First-principles data

formula; space group; functional; remark; result
MoNiGe; Imma; PBEsol; without LO-TO splitting; ω_max(Γ) 409 cm^-1
As4Se5; P2_1/m, #11; MS0; -; m_h* (harmonic average over directions) 0.812 m_e
TiPd7; Fm-3m, #225; HISS; -; "mean density of states in a window of roughly ±0.2 eV centred on E_F 0.498 states/eV per atom; arithmetic mean of the Voigt and Reuss shear moduli 71.63 GPa; Young's modulus (Voigt–Reuss–Hill average) 190.6 GPa; c11 240.8 GPa; c12 160.0 GPa; c44 105.1 GPa"
Li2MgCl2Br2; Cmmm, #65; LDA; -; electron band mass 0.32 m_e